{"compound": "As1 B2 P1", "space_group": "I-42d, #122", "system": "-0.8% biaxial strain in the (100) plane", "method": "DFT (PBEsol)", "energy relative to the unstrained cell [meV/atom]": 1.830, "mean in-plane stress, positive in tension [GPa]": -2.885}
{"compound": "Hf2 S1", "space_group": "P63/mmc, #194", "system": "+2.4% biaxial strain in the (10-10) plane, other dimensions held", "method": "DFT (r2SCAN)", "energy relative to the unstrained cell [meV/atom]": 22.69, "mean in-plane stress, positive in tension [GPa]": 7.336}